Calculated properties

[GW (G0W0@r2SCAN)] orthorhombic NaBS2O8 [P222]: calculated energy band gap = 10.01 eV
[HSE06] orthorhombic BaZn2Sb2 [Pnma]: calculated energy band gap = 0.23 eV
[r2SCAN] orthorhombic K2NaLaAs2 [Ibam]: calculated energy band gap = 1.39 eV
[HSE06] hexagonal BaF2 [P-62m]: calculated energy band gap = 8.42 eV; vs measured: BaF2 (Fm-3m): band gap = 10.5 eV
[DD-r2SCANH with spin-orbit coupling] monoclinic CaGa2O4: calculated energy band gap = 6.50 eV
[HSE06] tetragonal K3TiS4 [P-421c]: calculated energy band gap = 0.00 eV
[HSE06] monoclinic Cd3V2O8 [C2/m]: calculated energy band gap = 4.15 eV
[PBE] rhombohedral MgIn3 [R-3m]: calculated energy band gap = 0.00 eV
[HSE06] barite-type BaSeO4: calculated energy band gap = 6.26 eV
[optB86b-vdW] monoclinic NaSbO3 [C2/m]: calculated energy band gap = 2.57 eV; vs measured: NaSbO3 (ilmenite, R-3): band gap = 3.6 eV
[HSE06] akimotoite (MgSiO3): calculated energy band gap = 8.19 eV; vs measured: MgSiO3 (enstatite, Pbca): band gap = 8.8 eV (300 K, normal-incidence specular reflectance)
[HSE06] cubic CoBe4Al [F-43m]: calculated energy band gap = 0.64 eV
[PBE] MnAlF5 [Cmcm]: calculated energy band gap = 2.73 eV
[HSE06] monoclinic Rb2ZnSiTe4 [C2]: calculated energy band gap = 2.33 eV
[r2SCANh] Na2ZnCl4 [I-4]: calculated energy band gap = 5.96 eV
[r2SCAN+rVV10] Li2CdCl4 [C2]: calculated energy band gap = 4.71 eV